Computed values

TaTe4 (tantalum tetratelluride) (No. 66), Cr replacing Ta, 1-in-8 replacement by optPBE-vdW (remark: doubtful: the moment doesn't fit the electron count, so bands are partly filled on this k-mesh) -> net spin moment of the cell 1.172 μB, largest spin moment on one atom 1.023 μB
In2SeS (P-6m2), P substituting for Se, 25% P by r2SCAN+rVV10 (remark: doubtful) -> net spin moment of the cell 0.081 μB, largest spin moment on one atom 0.029 μB
willemite-II Si3N4 (I-43d), neutral Si vacancy, 28-atom cell by WC -> net spin moment of the cell 4 μB, largest spin moment on one atom 0.585 μB
Cs2NiP2S6 (P21/c), neutral S-on-P antisite, 44-atom cell by r2SCAN -> net spin moment of the cell 7 μB, largest spin moment on one atom 1.454 μB
InSiTe3 (P-31m), Bi substituting for Si, 25% Bi by r2SCAN+D4 (remark: doubtful) -> net spin moment of the cell 1 μB, largest spin moment on one atom 0.248 μB
TaAlMg4O8 (No. 216), Mo replacing Ta, 1-in-4 replacement by r2SCANh -> net spin moment of the cell 1 μB, largest spin moment on one atom 0.585 μB
SrCuO6I (P312), neutral H interstitial, 27-atom cell by PBEsol+U -> net spin moment of the cell 4.999 μB, largest spin moment on one atom 0.919 μB
Bi4Pt3Ce3 (No. 220), Si replacing Bi, 1-in-16 replacement by PBEsol -> net spin moment of the cell 0.998 μB, largest spin moment on one atom 0.373 μB